formula, symmetry, functional, result
tetragonal Co2RhSc3, "I4/mmm, No. 139", r2SCAN, length of lattice vector a 4.489 Å; unit-cell edge length c 19.05 Å; crystallographic density D_x 6.154 g/cm3; nearest-neighbor distance averaged over all atoms 2.742 Å; minimum first-shell coordination distance d_min of Co 2.732 Å; maximum first-shell bond length around cobalt 2.760 Å
Pb2FeWO6, Fm-3m, PBEsol, formation energy from the elements -1.59 eV atom⁻¹